Simulation summary

Formula	Symmetry	System	Theory	Remark	Result
lithiowodginite (LiTa3O8)	-	(010) face, terminated by 2 O over 2 O and 2 Ta	r²SCAN	-	surface energy per unit area 1.21 J/m^2
In6Se7	P21/m	O on the Se site (O_{Se}), site 2e at 0.16 0.25 0.49, in the growth that favours it most	r²SCAN+rVV10 with HSE06 band edges	-	defect formation energy ΔHD,q (q = 0, EF = EV) 0.96 eV
bixbyite indium(III) oxide	Ia-3	In-vacancy-assisted migration of In-site Y, q=-3	r²SCAN	-	E_mig for 3D diffusion 2.34 eV; max. ETS over solute jumps 2.34 eV
B20 manganese monogermanide	-	(110) face, terminated by Ge over MnGe	r²SCAN	-	work function 4.68 eV
CsPb(CO3)F	P-6m2	(0001) surface, ending in CsF over PbCO3 and, on the other side, ending in PbCO3 over CsF	r²SCAN	-	averaged surface energy E_surf 0.22 J/m^2; occupied surface-state energy relative to the VBM 0.64 eV; mean direction-averaged surface stress (tensile positive) 0.7 N/m
CrVMoO7	P-1	neutral V vacancy, V-rich	r²SCAN+U	-	net moment change 1 Bohr magnetons
monoclinic hafnia	-	pair made of a N interstitial defect and S on the O site (N_{i}–S_{O})	PBE0	S_O–N_i(+3) can rearrange into a lower defect; S_O–N_i can rearrange into a lower defect; a level of S_O–N_i may be missing	metastable transition level ε(4+/3+) measured from the VBM 1.49 eV
scheelite-type CaMoO4	I41/a	interstitial H	DD-RSH-CAM	-	transition level ε(+/0) measured from the VBM 4.50 eV; transition level ε(+/0) measured down from the CBM 2.32 eV; transition level ε(0/−) measured from the VBM 6.42 eV; transition level ε(0/−) measured down from the CBM 0.39 eV
ZrSnS3	Pnma	N on the S site (N_{S}), site 4c at 0.01 0.25 0.89	HSE06	-	transition level ε(0/−) measured from the VBM 0.02 eV; transition level ε(0/−) measured down from the CBM 1.51 eV
MgZrN2	I41/amd	neutral Zr monovacancy (V_{Zr}), Zr-rich	r²SCAN	-	formation energy without structural relaxation 13.70 eV
Tl4ThS4	C2/m	-	r²SCAN+rVV10	-	formation energy from the elements -1.08 eV per atom
CrGeWO6	P42nm	(110) face, terminated by 3 O over Cr2Ge2W2O6, from the bulk band edges	r²SCAN+U	-	ionisation energy 6.91 eV
GaN (gallium(III) nitride)	-	pair made of P on the N site and Al on the Ga site (P_{N}–Al_{Ga})	HSE06	-	Eb ((Al_{Ga}-P_{N}) (q = +1) formed from Al_{Ga} (q = 0) + P_{N} (q = +1), positive if bound) -0.20 eV; Eb ((Al_{Ga}-P_{N}) (q = 0) formed from Al_{Ga} (q = 0) + P_{N} (q = 0), positive if bound) -0.23 eV
YBiO3	Pnma	(010) face, terminated by half a plane of BiO over O, from the bulk band edges	r²SCAN	-	ionisation energy 4.87 eV
Mg2OS	Pmmn	(001) face, terminated by MgS over O	r²SCAN	-	surface energy per unit area 0.66 J/m^2
ordered Hg0.125Cd0.875Te	F-43m	Hg-on-Cd antisite defect (Hg_{Cd}), site 24g at 0.0 0.25 0.25, in the growth that favours it most	r²SCAN+rVV10 with HSE06 band edges	-	defect formation energy ΔHD,q (q = +2, EF = EV) 0.50 eV; defect formation energy ΔHD,q (q = 0, EF = EV) 0.02 eV